First-principles data

PBEsol on HSE06 geometries predicts that a S_{N}-Li_{Al} pair in 2H-aluminium nitride (charge +1, spin 1, about Cs symmetry, nucleus: N with 4 Al at 1.88 to 1.90 Å, 2.91 Å from the atom with the most spin, mean of 2 alike) has an isotropic ¹⁴N hyperfine coupling a of 0.98 MHz, an axial ¹⁴N hyperfine coupling b (A∥ = a + 2b) of 1.63 MHz, a quadrupole coupling eQVzz/h of ¹⁴N of 0.23 MHz and a net spin on the atom (in its Voronoi cell) of 0.060 electrons.